Simulation summary

Q: What does r2SCAN+rVV10 give for cubic TiC(100)/hexagonal WB₂(101̄2)?
A: The ideal work of separation (W_sep) is 2.76 J m-2, the shortest interfacial contact distance is 1.68 Å and the ΔΦ (TiC relative to WB₂) is -0.171 eV.

Task: estimate the r2SCAN+rVV10 result for W(100) [Pm3̄n]/orthorhombic Co₂Si(100).
Answer: ideal work of separation (W_sep) 5.77 J m-2, shortest interfacial contact distance 2.35 Å and ΔΦ (W relative to Co₂Si) 0.342 eV